Calculated properties

compound  space group  system  functional  result
magnesium zirconium trioxide  R3c  -  DFT (r2SCAN)  density 4.73 g/cm³; energy above competing phases 48 meV/atom; cohesive energy 6.57 eV/atom
AlB12Co2TiV3  Imm2  -  DFT (r2SCAN)  density 5.25 g/cm³; energy above competing phases 33 meV/atom; cohesive energy 6.18 eV/atom; states at Fermi level 0.28 per eV per atom
CaN2Ti  Pmmn  (001) slab  DFT (r2SCAN)  surface energy 1.07 J/m2
Al3Ga4H4K8MnO20  P1  -  hybrid DFT (HSE06)  calculated least direct gap 1.91 eV; calculated band gap with spin-orbit coupling 1.91 eV